Computed values

otherwise bare GaN(101̄0), reaction NH3(g) + CH3* → NH2* + CH4(g) (exchange with a surface group; the molecule's H atom bonds to the surface group's C atom, and the rest of the molecule stays on the surface) at a surface In atom next to N, adjacent N-H group, surface supercell of 1.32 nm² | RPBE//r2SCAN+rVV10 (remark: not checked against measurements) | activation energy from the adsorbed state: 1.57 eV | ΔE‡ measured from the infinitely separated reactants: 0.64 eV | reverse barrier from the adsorbed products: 1.06 eV
non-crystalline Y₂Si₂O₇, reaction Y-O + NH3 → Y-NH2 + H-O of one molecule with one Y-O bond, at the bond site of the lowest-energy saddle point identified | rev-vdW-DF2 on r2SCAN+rVV10 geometries (remark: barely checked against measurements; a learned potential made the glass; probably about 0.2 eV too low, to judge by coupled cluster on molecules; the search is unsure in glasses with a metal; the attacked bond doesn't fully break) | E_a (from the molecule's lowest state next to the bond): 0.75 eV
NH₂/OH/NH-terminated a-Si₂N₂O (1.7, 3.4 and 3.4 groups/nm², respectively), etch step (*NH)2(*O)SiF + HF(g) → (*NH)2SiF2 + *OH (HF breaking the Si-O back bond), reactant geometry at the Si center: r(Si-F) = 1.59 Å, r(Si-O) = 1.64 Å, r(Si-N) = 1.69, 1.71 Å, the 1.64 Å bond dissociates, in-plane cell area 1.18 nm² | rev-vdW-DF2//r2SCAN+rVV10 (remark: r2SCAN+rVV10 missed its lab check on barriers; a higher saddle may lie on the way; its edge-sharing tetrahedra may be unusually reactive; one patch of a glass that a learned potential made; one site of one small amorphous model; the surface is metastable, as it has a lower form) | activation energy from the adsorbed state: 1.79 eV
hydroxylated α-cristobalite SiO₂(101) (single silanols, 4.9 OH/nm²), reaction O-Zr(MeCp)2(OMe)* + H2O → O-Zr(MeCp)2(OH)* + MeOH (co-reactant's ligand exchange; following O-H* + Zr(MeCp)2Me(OMe) → O-Zr(MeCp)2(OMe)* + CH4; the grafted Zr is bonded to one O of the surface), in-plane supercell area of 1.63 nm² | rev-vdW-DF2//r2SCAN+rVV10 (remark: r2SCAN+rVV10 missed its lab check on barriers; a higher saddle may lie on the way) | activation energy from the adsorbed state: 0.79 eV | energy of the activated complex with the isolated reactants taken as zero: 0.30 eV | reverse barrier from the adsorbed products: 0.71 eV